Computed values

Within PET-OMat-S (machine-learned potential), ordered Ta0.5Nb0.5P (Pmm2, #25) is found to have a lowest ω_opt(Γ) (< 0 if imaginary) of 128.5 1/cm. MgRu2 (Fd-3m) was studied in SevenNet-0 (machine-learned potential), where its lowest ω_opt(Γ) (< 0 if imaginary) equals 59.91 1/cm.